Computed values

When an Al atom (in CH3AlCl; bonded to C and Cl, and to 3 O of the surface) of the adsorbed product of the step O-H* + AlMe2Cl → O-AlMeCl* + CH4 on amorphous Ta2O5 surface with OH at an areal density of 4.7 nm⁻² (coverage 0.79 per nm²) is calculated with HSE06 ΔSCF on r²SCAN+rVV10 geometries (remark: its lab check passed, but had no case like this; one small patch, and a learned potential made the glass; the surface is metastable, as it has a lower form; its calibration, in a metal, may not carry over; the product may have lower forms), the Al 2p3/2 binding energy (referenced to the vacuum level of the adsorbate-free surface, calibrated to one measured line) is 78.48 eV.

When the gas-phase silylation Co(Me-amd)2 + SiH4 → Co(Me-amd)(SiH3) + HMe-amd (HMe-amd: N,N'-dimethylacetamidine, Me-amd: N,N'-dimethylacetamidinate) is calculated with ωB97X-D3(BJ), the quartet-path activation entropy (298 K, 1 bar) relative to the isolated reactants is -122.9 J/(mol K) and the change in zero-point energy from the separated reactants to the quartet-path transition state is -1.3 kJ/mol.

We ran r2SCAN on the substitutional-interstitial Cu-C pair (Cu on the Mo site) in molybdenum (Mo) (space group Im-3m) (108-site supercell, 3.52 Å apart, sharing 2 host neighbours, C beside 6 Mo) and found that its nearest C–Mo separation is 1.95 angstrom.

We ran HSE06 on r²SCAN geometries on an In atom (neighbours O at 2.08, 2.13, 2.17, 2.19, 2.42 and 2.44 Å; nearest metal In at 3.27 Å; 2.18 Å from the defect) at an O vacancy (charge +2; the missing O was bonded to 4 In; nearest metals In at 2.1 Å, In at 2.2 Å, In at 2.4 Å, In at 2.6 Å and In at 3.5 Å) in In-Ga-O in the amorphous phase (In:Ga at. ratio 3:1) (remark: such values missed their lab check, which had only other elements; a learned potential made the glass; the structure isn't a minimum in HSE06) and found that its nuclear quadrupole interaction constant C_Q(¹¹⁵In) is 311 MHz and its EFG asymmetry parameter η is 0.43.

We ran LAK on r²SCAN geometries on an O atom (bonded to 1 In, 1 Ga and 1 Zn; 3.31 Å from the defect) at an O vacancy holding one H (charge -1; as H on metal; the missing O was bonded to 2 In and 2 Zn; nearest metals Zn at 1.8 Å, Zn at 2.0 Å, In at 2.1 Å, In at 2.6 Å and Zn at 3.8 Å) in non-crystalline InGaZnO4 (remark: such values missed their lab check; a learned potential made the glass; it may ionize in a larger cell; metals trap two of the electrons, and in HSE06 such forms are almost never as stable as charge +1) and found that its ¹⁷O C_Q is 4.57 MHz.

When N on O's site next to N on O's site in θ-Al2O3 (space group C2/m) (charge -1, spin 1/2, on the O site with 3 Al at a mean 1.79 Å and the O site with 3 Al at a mean 1.79 Å, about C2h symmetry) is calculated with r²SCAN on HSE06 geometries (remark: this charge is never the stable one), the net unpaired spin on all aluminum atoms combined is 0.01 electrons, the net unpaired spin on all nitrogen atoms combined is 0.93 electrons and the net unpaired spin on all oxygen atoms combined is 0.06 electrons.

We ran B2GP-PLYP-D3(BJ)//ωB97X-D3(BJ) on gas-phase dissociative electron ionization of the CoCl2–tetrahydrofuran adduct, e⁻ + CoCl2(thf) → CoCl(thf)⁺ + Cl + 2 e⁻ (thf: tetrahydrofuran) (remark: not checked against measurements) and found that its minimum energy thermochemically required for the reaction at 0 K is 10.66 eV.

When an N atom (in C6H18N3Zr; bonded to 2 C and Zr; one of 3 alike) of the adsorbed product of the step N-H* + Zr(NMe2)4 → N-Zr(NMe2)3* + HNMe2 on α-cristobalite SiO2(101) with 4.9 NH2 per nm² (coverage 0.61 per nm²) is calculated with HSE06 ΔSCF on r²SCAN+rVV10 geometries (remark: its lab check passed, but had no case like this; one of several forms of this termination; the surface is metastable, as it has a lower form; the product may have lower forms), the N 1s binding energy (referenced to the vacuum level of the adsorbate-free surface, calibrated to one measured line) is 401.90 eV.

We ran DD-RSH-CAM on Zn on Si's site in diamond cubic Si (space group Fd-3m) and found that its shortest Zn–Si bond length, q = -1 is 2.35 angstrom, its off-center displacement of Zn (charge state -1) is 0.02 angstrom, its shortest Zn–Si bond length, q = -2 is 2.34 angstrom and its off-center displacement of Zn (charge state -2) is 0.03 angstrom.

We ran r2SCAN on a complex of scandium on the gallium site and silicon on the gallium site in α-gallium(III) nitride (charge +1, C1 symmetry, local vibrational mode: the 4th highest of 7, mainly a stretch of N-Si) (remark: may lie within the host's longitudinal optical band) and found that its fraction of the mode's kinetic energy on one N atom 1.79 Å from the defect Si atom is 0.48 and its KE(defect Si)/KE(mode) is 0.18.

When the process that consumes WCl6(g) and 3 H2(g) and evolves 6 HCl(g) per atom of solid tungsten deposited is calculated with optB88-vdW//rev-vdW-DF2 (remark: this method missed its lab check, putting depositions too far uphill), the reaction energy (electronic) is 1.68 eV, the reaction free energy at 200 °C with each gas at 1 bar is 0.11 eV, the reaction free energy at 300 °C with each gas at 1 bar is -0.22 eV and the reaction free energy at 400 °C with each gas at 1 bar is -0.54 eV.

We ran HSE06 on r²SCAN geometries on an O atom (bonded to 3 Ga at 1.84 to 1.90 Å) in Ga-Zn-O in the amorphous phase (Ga:Zn at. ratio 2:1) (defect-free, quenched sample 7) (remark: such values missed their lab check; a learned potential made the glass) and found that its ¹⁷O C_Q is 5.30 MHz.

When a C atom (in CO; bonded to O, and to Rh of the surface) of reacted Cr(CO)6 (split into C4CrO4 (on Rh) and 2 × CO (on Rh)) on pristine Rh(111) (coverage 1.01 per nm²) is calculated with r²SCAN+rVV10 (remark: other products may be lower), the internuclear distance of the carbon-oxygen bond is 1.15 angstrom, the interatomic distance of the C-Rh bond (adsorbate to substrate) is 1.83 angstrom and the height h above the top non-H atom of the adsorbate-free slab is 2.0 angstrom.

When a complex of calcium on the hafnium site and sulfur on the oxygen site in monoclinic hafnium dioxide (charge +1, spin 1/2, on the O site with 3 Hf at a mean 2.08 Å, about C1 symmetry, nucleus: O with 1 S at 1.64 Å, 2 Hf at 2.19 to 2.26 Å and 1 Ca at 2.38 Å, 1.64 Å from the atom with the most spin) is calculated with HSE06 (remark: this charge is never the stable one), the oxygen-17 hyperfine interaction tensor eigenvalue closest to zero is 3.29 MHz, the ¹⁷O HFC principal value A_ii (second largest in magnitude) is 7.27 MHz, the largest-magnitude principal value of the ¹⁷O hyperfine tensor is -73.1 MHz and the core-polarization contribution to the ¹⁷O isotropic hyperfine coupling constant is 20.3 MHz.

When the gas-phase dissociative ionization e⁻ + Ti(GeH3)(NMe2)3 → Ti(NMe2)3⁺ + GeH3 + 2 e⁻ is calculated with ωB97M-V//ωB97X-D3(BJ) (remark: not checked against measurements), the minimum energy thermochemically required for the reaction at 0 K is 8.12 eV.

We ran binary-encounter-Bethe (BEB) theory on G0W0 levels//ωB97X-D3(BJ) on gaseous CI (name: iodomethylidyne radical) (remark: this method missed its lab check) and found that its maximum total EI cross section is 7.27 Å².

When iron on the niobium site in B-niobia (space group C2/c) is calculated with r2SCAN (remark: this charge state isn't settled), the shortest Fe–O bond length, q = +7 is 1.60 angstrom, the off-center displacement of Fe (charge state +7) is 1.09 angstrom, the shortest Fe–O bond length, q = +6 is 1.62 angstrom, the off-center displacement of Fe (charge state +6) is 0.79 angstrom, the shortest Fe–O bond length, q = +3 is 1.69 angstrom and the off-center displacement of Fe (charge state +3) is 0.67 angstrom.

We ran RPBE on rescaled r²SCAN geometries on a free-standing (001) nanofilm (thickness 2.88 nm) of HfAl3 (space group I4/mmm) (D022 structure, 13 atomic layers, both faces Al-terminated, 300 K, current along [010]) (remark: not checked against measurements) and found that its ballistic conductance per unit width at E − E_F = -0.2 eV is 16.0 G₀/nm, its ballistic conductance per unit width at E − E_F = -0.1 eV is 16.3 G₀/nm, its ballistic conductance per unit width at E − E_F = +0.1 eV is 15.9 G₀/nm and its ballistic conductance per unit width at E − E_F = +0.2 eV is 15.9 G₀/nm.

We ran optB86b-vdW on a bilayer of α-In2Se3-type Al2Te3 (fourfold side up) on α-In2Se3-type Al2Te3 (fourfold side down) in AbBcA BcAaB stacking (sites lettered from the bottom, anions in capitals) (remark: not checked against measurements) and found that its calculated bandgap is 0.8 eV.

When the reaction Sc(cyclo[C(CH2)CHCHCHCH])(MeCp)2* → Sc(MeCp)2* + cyclo[C(CH2)CHCHCHCH]* on Sc/Si-terminated ScSi(010) (axes c < a < b) is calculated with optB88-vdW//rev-vdW-DF2 (remark: the same calculation in rev-vdW-DF2 missed its lab check; an adsorbate's ring lies on the surface, and has nearly left its metal), the activation energy from the adsorbed reactant is 0.48 eV.

We ran RPBE//rev-vdW-DF2 on CH3 adsorbed on Al/Ru-terminated RuAl(110) (remark: the same calculation in rev-vdW-DF2 missed its lab check) and found that its binding energy to the surface (negative if bound) is -1.58 eV and its E_form using CH4 gas and H2 gas as references is 0.79 eV.

When an extra Co atom in phosphosilicate glass with one P to eight Si (charge +2, mean over cells' lowest sites) is calculated with r2SCAN (remark: the glass is a bond-switching model), the Bader charge of Co is 1.44 e and the M_tot is 3 Bohr magnetons.

We ran transition-state theory on RPBE on a lone Pt ad-atom on Zn(0001) (remark: the same calculation in r2SCAN+rVV10 missed its lab check on barriers; the adatom is metastable, as it's lower once it enters or rearranges the surface; the prefactor is assumed, and may be tenfold off; only a scale, as the barrier is under 3 kT) and found that its rate constant k_hop(400 °C) per path, easiest direction is 8e+11 s⁻¹.

We ran HSE06 on r²SCAN geometries on an O atom (bonded to 2 Ga and 1 Zn; 3.79 Å from the defect) at an O vacancy (charge +2; the missing O was bonded to 2 In, 1 Ga and 1 Zn; nearest metals Ga at 2.1 Å, In at 2.3 Å, Zn at 2.6 Å, In at 3.1 Å and Zn at 3.3 Å) in amorphous 1:2:1 indium-gallium-zinc oxide (remark: such values missed their lab check; a learned potential made the glass) and found that its ¹⁷O C_Q is 5.11 MHz.

We ran r2SCAN on a Zn atom (bonded to 5 O; 3.35 Å from the defect) at interstitial H (charge -1; as H on metal; nearest metals Ga at 1.5 Å, Ga at 2.7 Å, Ga at 2.8 Å, Ga at 3.2 Å and Zn at 3.4 Å) in Ga-Zn-O in the amorphous phase (Ga:Zn at. ratio 5:1) (remark: not checked against measurements; a learned potential made the glass; usually not the lowest form at this charge; without the cell's charged background, about 0.2 eV higher per unit of positive charge; with the core hole its sign may differ) and found that its initial-state zinc 1s core-electron binding energy minus its mean value in the film without defects is 0.25 eV and its change in the atom's initial-state Zn 1s binding energy on introducing the defect is 0.07 eV.

When C on As's site in Al4Sb3As (space group P-43m) (an ordered alloy) is calculated with DD-RSH-CAM (remark: this method missed its lab check), the upper limit of the stable charge-state range is 0.00 e and the lowest stable charge state is -1 e.

When a (001)-oriented polar orthorhombic Hf0.5Zr0.5O2 film (space group Pca2_1) between two short-circuited RuAl(110) electrodes (8 cation planes thick, ordered alloy, CsCl-type RuAl strained to fit the film, abrupt single-domain model, polarization counted from cubic fluorite, with 1 O added for each outermost cation at its top interface, polarized away from the top interface) is calculated with RPBE on r²SCAN+rVV10 geometries (remark: not checked against measurements; an electrode reconstructed; includes any change in the interface's reconstruction), the O insertion energy at the stoichiometric interface (μ_O from O2 at 0 K, no correction applied) is -2.72 eV per O added.

When Ta–O bond cleavage in TaO(OH)2-OTaO(OH)2 (a cluster model of Ta2O5) by OH⁻ in aqueous solution (3 further explicit waters, etchant at 1 mol/L, hydrolysis) is calculated with LC-ωPBE-D3(BJ)/SMD//B3LYP-D4 (remark: this method missed its lab check; includes the metal's uptake of water; the metal may hold too few waters; forms with a further bridge, which can be much lower, were left out), the G_rel of the reactant complex (RC) at 25 °C, with the infinitely separated reactants set to zero is -137.7 kJ/mol, the ΔG_TS relative to the free reactants for Ta–O bond scission at 25 °C is -84.8 kJ/mol and the Gibbs energy ΔG of the post-reactive complex relative to the reactants at infinite separation (25 °C) is -90.6 kJ/mol.

We ran rev-vdW-DF2 on ring fragment cyclo[C(CH3)N(CH3)SiHN(CH3)] on Ni/Si-terminated NiSi(010), axes b < a < c and found that its d_max(C-N) within the adsorbate is 1.55 angstrom, its d_max(N-Si) within the adsorbate is 1.99 angstrom and its Si–H bond length in the adsorbate is 1.51 angstrom.

We ran HSE06 on a complex of aluminum on the zirconium site and tungsten on the hafnium site in ordered Hf0.5Zr0.5O2 (space group Pc) (polar orthorhombic phase, Hf and Zr in alternate (001) planes, charge -2, spin 3/2, about C1 symmetry, nucleus: O with 1 Hf at 2.03 Å and 2 Zr at 2.03 to 2.14 Å, 2.89 Å from the atom with the most spin) (remark: the sign means little, as η is near 1) and found that its C_Q(¹⁷O) is 0.74 MHz and its EFG asymmetry parameter η is 0.97.

We ran r2SCAN on an O atom (bonded to 3 In at 2.05 to 2.14 Å) in amorphous In-Ga oxide (In:Ga = 1:1) (defect-free, quenched sample 8) (remark: such values missed their lab check; a learned potential made the glass) and found that its ¹⁷O C_Q is 5.27 MHz and its EFG asymmetry parameter η is 0.74.

We ran r2SCAN on an O atom (bonded to 1 In and 2 Ga at 1.85 to 2.14 Å) in In-Ga-O in the amorphous phase (In:Ga at. ratio 2:1) (defect-free, quenched sample 3) (remark: such values missed their lab check; a learned potential made the glass) and found that its ¹⁷O C_Q is -2.85 MHz and its EFG asymmetry parameter η is 0.74.